Task: estimate the DD-RSH-CAM result for gallium-site magnesium (MgGa) in 2H-GaSb.
Answer: trap level Et − Ev (0/1-) 0.02 eV and trap depth Ec − Et (0/1-) 0.74 eV

Q: What does r²SCAN+rVV10 give for a (001)-oriented CuGa3As2Te2 surface (space group #115) (outermost layer a half layer of Cu, subsurface Te, from the bulk band edges)?
A: The ionization potential is 4.49 eV.